Computed values

According to r²SCAN, a neutral Cu interstitial in Ga4Al2PAs5 (Pm) (24-atom cell, from the pure elements) has a formation enthalpy of 2.3 eV.
At the HSE06 level, a neutral Mg monovacancy (VMg) in MgZn5O6 (P-4m2) (relative to the pure elements, supercell of 48 atoms) (remark: doubtful: it includes the strain energy of another functional's geometry) shows a formation enthalpy of 8.8 eV.
According to PBEsol, a neutral O monovacancy (VO) (site 1 of 2) in MgIn2GeO6 (R3) (relative to the pure elements, supercell of 40 atoms) has a formation enthalpy of 4.3 eV.
According to r²SCAN+SOC, a neutral Ag-on-Au antisite defect (AgAu) (site 1 of 3) in Sr2Au4AgGa3 (C222) (relative to the pure elements, supercell of 30 atoms) (remark: doubtful: it includes the strain energy of another functional's geometry) has a formation enthalpy of 0.6 eV.
At the r²SCAN+SOC level, a neutral Sn monovacancy (VSn) in La4Sn3 (I-43d) (28-site supercell, μ_Sn at the Sn-rich limit) (remark: doubtful: it includes the strain energy of another functional's geometry) shows a formation enthalpy of 3.2 eV.
At the r²SCAN level, a neutral Ga vacancy in Sr3Ga2As4 (C2/c) (36-atom cell, from the pure elements) shows a formation enthalpy of 3.1 eV.
At the HSE06 level, a neutral Hf monovacancy (VHf) (14-fold site) in Hf6RuGa2 (P-62m) (relative to the pure elements, supercell of 27 atoms) (remark: doubtful: it includes the strain energy of another functional's geometry) shows a formation enthalpy of 2.7 eV.
At the MACE-MPA-0+D3(BJ) (machine-learned potential) level, the neutral O interstitial (O(i)) in Ga6As5Sb (P3m1) (relative to the pure elements, supercell of 36 atoms) shows a formation enthalpy of -1.4 eV.
At the HSE06 level, a neutral Hf monovacancy (VHf) (8-fold site) in Hf2NiSi2 (C2/m) (relative to the pure elements, supercell of 30 atoms) (remark: doubtful: it includes the strain energy of another functional's geometry) shows a formation enthalpy of 4.1 eV.
According to HSE06, a neutral La monovacancy (VLa) in LaRu2In2B (P4/mmm) (relative to the pure elements, supercell of 24 atoms) (remark: doubtful: it includes the strain energy of another functional's geometry) has a formation enthalpy of 3.4 eV.
According to r²SCAN, the neutral O interstitial (O(i)) in KTaN2 (I-42d) (relative to the pure elements, supercell of 32 atoms) has a formation enthalpy of -0.7 eV.
According to r²SCAN, a neutral Zn-on-Mg antisite in MgCdZnO3 (P63mc) (48-atom cell, from the pure elements) has a formation enthalpy of 2.4 eV.
According to PBEsol, a neutral B monovacancy (VB) in BaPd4B (Pnma) (relative to the pure elements, supercell of 24 atoms) has a formation enthalpy of 1.6 eV.
At the LDA level, a neutral In monovacancy (VIn) (11-fold site) in ScCoIn5 (P4/mmm) (relative to the pure elements, supercell of 28 atoms) (remark: doubtful: it includes the strain energy of another functional's geometry) shows a formation enthalpy of 1.2 eV.
At the r²SCAN level, a neutral S monovacancy (VS) in Y4Se3S (Pm-3m) (relative to the pure elements, supercell of 32 atoms) shows a formation enthalpy of 4.5 eV.
At the PBEsol level, a neutral Ca monovacancy (VCa) (next to 6 Ca and 6 Sr) in Sr2Ca4La (P3m1) (relative to the pure elements, supercell of 28 atoms) shows a formation enthalpy of 1.1 eV.